Ir(111) surface with a 1/4 ML (2×2) oxygen overlayer in fcc hollow sites, surface Ir atom (bonded to 9 Ir, and to Cl of the adsorbate; 1.2 Å below the adsorbate-free surface's top heavy atom; one of 3 alike) beside reacted WOCl4 (split into Cl3OW (on Ir and O) and Cl (on Ir)), adsorption density 0.98 nm⁻² by r²SCAN+rVV10 (remark: other products may be lower) → shortest bond length Ir-Ir 2.69 Å, longest bond length Ir-Ir 2.76 Å, bond length Ir-Cl (to the adsorbate) 2.31 Å